{"compound": "Mn-Fe-Al compound MnFe3Al6", "space_group": "#38", "method": "PBEsol+DMFT", "largest lasting moment of a d shell in the paramagnet [μB]": 1.628, "largest instantaneous moment of a d shell [μB]": 2.329, "mass enhancement of the quasiparticles": 2.446}
{"compound": "thallium copper oxide (TlCu3O2)", "space_group": "#3", "method": "HSE06", "calculated smallest direct gap [eV]": 0.812}
{"compound": "strontium magnesium lead sulfide (Sr2MgPbS4)", "space_group": "#10", "method": "PBEsol", "hole mass (harmonic mean over directions) [m_e]": 0.565, "shear modulus (Hill average) [GPa]": 32.74, "Young's modulus (Hill average) [GPa]": 82.90, "Poisson's ratio (Hill average)": 0.266, "longitudinal speed of sound in a polycrystal [km/s]": 4.734}
{"compound": "ordered PdIn0.5Al0.5", "space_group": "#123", "method": "r2SCAN", "remark": "doubtful", "mean Fermi velocity [10⁵ m/s]": 9.297}